aluminate sodalite Cd4Al6O12S, 600 K | DFT-r2SCAN | frequency below which heat is carried in 100 nm grains (50%) 54 cm-1 | frequency below which heat is carried in 100 nm grains (90%) 302 cm-1
Co4B6O13 in I-43m, 600 K | r²SCAN+U | frequency below which heat is carried in 100 nm grains (50%) 108 cm-1 | frequency below which heat is carried in 100 nm grains (90%) 599 cm-1
calcite CaCO3, 300 K | DFT-r2SCAN | frequency below which heat is carried in 100 nm grains (50%) 106 cm-1 | frequency below which heat is carried in 100 nm grains (90%) 252 cm-1
Na2Ti3O7 in P21/m, at 300 K | DFT-r2SCAN | frequency below which heat is carried in 100 nm grains (50%) 140 cm-1
YCu7O12 in Im-3, 600 K | DFT-r2SCAN | frequency below which heat is carried in 100 nm grains (50%) 92 cm-1 | frequency below which heat is carried in 100 nm grains (90%) 290 cm-1
alpha-cristobalite GaPO4, 300 K | DFT-r2SCAN | frequency below which heat is carried in 100 nm grains (50%) 69 cm-1 | frequency below which heat is carried in 100 nm grains (90%) 141 cm-1
AgScP2O7 in C2, 300 K | DFT-r2SCAN | frequency below which heat is carried in 100 nm grains (50%) 120 cm-1 | frequency below which heat is carried in 100 nm grains (90%) 414 cm-1
Ba3SrZn2W2O12 in R3m, 300 K | DFT-r2SCAN | frequency below which heat is carried in 100 nm grains (50%) 114 cm-1 | frequency below which heat is carried in 100 nm grains (90%) 406 cm-1
K2LiVO4 in C2/m, 300 K | DFT-r2SCAN | frequency below which heat is carried in 100 nm grains (90%) 204 cm-1
tavorite LiFe(SO4)F, 300 K | r²SCAN+U | frequency below which heat is carried in 100 nm grains (90%) 186 cm-1
witherite (BaCO3) in Pnma, at 300 K | DFT-r2SCAN | frequency below which heat is carried in 100 nm grains (90%) 140 cm-1